Computed values

Compound & System & Theory & Remark & log10 k$_{fwd}$ (k$_{fwd}$ in s⁻¹, adsorbed reactant) at 250 °C \\
\hline
non-crystalline SiO$_{2}$ with 4.1 surface OH groups per square nanometer & reaction [C5H9O2]* + HfCl4 → Cl* + [C5H9O2]HfCl3 at a full inhibitor layer of pivalic acid (bound by tBuCOOH + OH* → C5H9O2* + H2O; 2.8 per nm²), less one molecule per cell,, 1.45 nm² cell, gas at 10 Pa & transition-state theory on HSE06-D3(BJ)//r2SCAN+rVV10 & not checked against measurements; one patch of a glass that a learned potential made; the slab has a lower form; with estimated vibrations & -3.5 \\
amorphous Si$_{3}$N$_{4}$ with 4.3 NH$_{2}$ and 4.3 NH per 100 Å² of surface & reaction Mo(CO)6 → MoC6O6(NH2)* (in which the surface's Si-N bond parts, with what it took from the surface in brackets) at a full inhibitor layer of trichloro(propyl)silane (bound by Si(nPr)Cl3 + H* → SiC3H7Cl2* + HCl; 2.6 per nm²), 1.16 nm² cell, gas at 10 Pa & transition-state theory on ωB97M-V//r2SCAN+rVV10 & not checked against measurements; a higher saddle may lie on the way; an unconfirmed saddle; its edge-sharing tetrahedra may be unusually reactive; one patch of a glass that a learned potential made; the slab has a lower form; with estimated vibrations & -20.6 \\
non-crystalline HfO$_{2}$ with 6.7 surface OH groups per square nanometer & reaction O-H* + HfCp2Cl2 → O-Hf(C5H5)Cl2* + CpH (HfCp2Cl2 = dichlorobis(cyclopentadienyl)hafnium) at a full inhibitor layer of bis(dimethylamino)dimethylsilane (bound by SiMe2(NMe2)2 + H* → SiC4H12N* + C2H7N; 1.7 per nm²), 1.19 nm² cell, gas at 10 Pa & transition-state theory on ωB97M-V//r2SCAN+rVV10 & not checked against measurements; from a constrained structure, not a true saddle; one patch of a glass that a learned potential made; with estimated vibrations & -11.3 \\